First-principles data

Formula, Case, Method, Remark, log10 of an upper bound on the high-pressure rate constant in s⁻¹ at 200 °C, log10 of an upper bound on the high-pressure rate constant in s⁻¹ at 300 °C, log10 of an upper bound on the high-pressure rate constant in s⁻¹ at 400 °C
gas-phase reaction WCp(CO)2(NO) → WCp(CO)2 + NO, -, a collision-limit estimate on ωB97M-V//PBE0-D3(BJ), "not checked against measurements; unsure, as CCSD(T) disagrees; a ground state's spin is unsure", -19.0, -12.3, -7.5
gas-phase reaction BMe2(dmae) → BMe2 + dmae, dmae: 2-dimethylaminoethoxo, a collision-limit estimate on ωB97M-V//PBE0-D3(BJ), not checked against measurements, -42.5, -31.2, -23.4